First-principles data

In experiments on CoSi2 (Fm-3m), the work function is 4.4 eV (approximate mid-value of reported values). DFT-r2SCAN gives fluorite-type CoSi2(1 1 0) (3.8 Å thick) a work function of 4.9 eV.
PW91 gives C4NbTi7 [R3m] (remark: doubtful: it includes the strain energy of another functional's geometry) an energy of formation of -0.7 eV/atom.